Calculated properties

Task: estimate the BLYP result for a (11$\bar{2}$0) slab of CuIrS$_2$ (around 14 Å in thickness, indices relative to the ordered structure's axes, outermost Ir exchanged for Ru).
Answer: work function 4.4 eV

Task: estimate the DFT (r2SCAN) result for CuPSe (001) (Pnma) (10.7 Å thick layer).
Answer: work function 5.2 eV

Task: estimate the DFT (PBEsol) result for La$_3$GdCd$_{12}$ (P$\bar{6}$m2).
Answer: volume 24 Å³/atom

Task: estimate the HISS result for Ti$_2$NiSi$_2$ (P4/mbm).
Answer: volume 13 Å³/atom

Task: estimate the DFT (r2SCAN) result for a neutral In vacancy defect ($\mathrm{Vac_{In}}$) in InAl$_3$P$_3$As (Cm) (48-atom supercell, referenced to the pure elements).
Answer: formation energy 4.6 eV

Task: estimate the DFT (r2SCAN) result for Co (111) (Fm$\bar{3}$m) (14.0 Å thick layer).
Answer: work function 5.1 eV
In the lab, Co (fcc, Fm-3m) shows a work function of 5 eV.

Task: estimate the r2SCAN+rVV10 result for a neutral Ni vacancy in CaPdNiAl5 (Imm2) (32-atom cell).
Answer: density of states within about 0.4 eV of the Fermi level 0.336 states/eV per atom

Task: estimate the DFT (PBEsol) result for W3SiO8 (C222).
Answer: mean distance from Si to its 6 nearest neighbours 1.792 Å

Q: What does BEEF-vdW give for As substituting for Sb (site 4 of 4) in Sb4Te3 (C2/m) (1 in 24)?
A: The substitution energy is 0.4 eV.

Q: What does WC give for the (010) surface of Mg8Au3Bi2 (Cmmm) (21.9 Å film)?
A: The work function is 4.1 eV.

Q: What does sX-LDA give for a neutral Al-on-W antisite in Ti2WAl (Fm-3m) (32-atom cell)?
A: The density of states within about 0.4 eV of the Fermi level is 0.459 states/eV per atom.

Task: estimate the optB88-vdW result for Hg substituting for Zn in Sr3Cu2Zn2Sb4 (P-3m1) (1 in 6).
Answer: calculated gap between filled and empty levels 0.000 eV

Q: What does r2SCAN+SOC give for Zr$_4$SnC$_2$Sb (P$\bar{6}$m2)?
A: The volume is 18 Å³/atom.

Task: estimate the optB88-vdW result for Pd4MgAl3 (Im-3m) (remark: doubtful: it includes the strain energy of another functional's geometry).
Answer: formation energy -0.8 eV/atom

Task: estimate the hybrid DFT (HSE06) result for a Mo substitutional on Fe ($\mathrm{Mo_{Fe}}$) in Zr$_2$Nb$_3$Fe (R$\bar{3}$m) (1 out of 4).
Answer: density of states within about 0.4 eV of the Fermi level 0.770 states/eV per atom

Q: What does rVV10 give for a sheet of Ti2MnTe6 (C2/m) (1 layer)?
A: The density of states within about 0.2 eV of the Fermi level is 0.460 states/eV per atom, the spin polarisation near the Fermi level is -20.24 % and the largest spin moment on one atom is 2.927 μB.

Q: What does DFT (PBEsol) give for a Fe substitutional on Ni ($\mathrm{Fe_{Ni}}$) in PtNiCuAl (Pmmm) (1 out of 8)?
A: The substitution energy is 0.9 eV.

Q: What does DFT (LDA) give for a neutral Co vacancy defect ($\mathrm{Vac_{Co}}$) in TaMoRh$_3$Co$_3$ (P$\bar{6}$m2) (supercell of 24 atoms)?
A: The density of states within about 0.4 eV of the Fermi level is 0.994 states/eV per atom, the spin polarisation near the Fermi level is -6.99 %, the net spin moment of the cell is 3.007 μB and the largest spin moment on one atom is 0.489 μB.

Q: What does hybrid DFT (HSE06) give for Fr$_2$TlTaO$_4$ (Imm2)?
A: The lattice constant a is 6.417 Å, the lattice constant b is 9.297 Å and the lattice constant c is 7.129 Å.

Q: What does DFT (PBEsol) give for a Mn substitutional on Fe ($\mathrm{Mn_{Fe}}$) in FeCo$_2$AlC (P2/m) (1 out of 6)?
A: The substitution energy is 0.0 eV.

Q: What does DFT (LDA) give for InSn (110) (I4$_1$/amd) (6.9 Å thick layer)?
A: The calculated band gap is 0.0 eV.
Measurements on bulk InSn (phase not stated) find a band gap of 0 eV (a metal, no gap).

Q: What does optB86b-vdW give for SrCaN$_4$ (C2)?
A: The density of states within about 0.4 eV of the Fermi level is 0.466 states/eV per atom.

Task: estimate the SCAN result for BePb$_3$S$_4$ (P$\bar{4}$3m).
Answer: reflectance at 589 nm 30.57 %, refractive index at 589 nm 2.963, extinction coefficient at 589 nm 1.168, refractive index at 193 nm 1.144 and extinction coefficient at 193 nm 1.771

Task: estimate the hybrid DFT (HSE06) result for ScZr$_2$In$_3$ (Cmmm).
Answer: density of states within about 0.2 eV of the Fermi level 0.633 states/eV per atom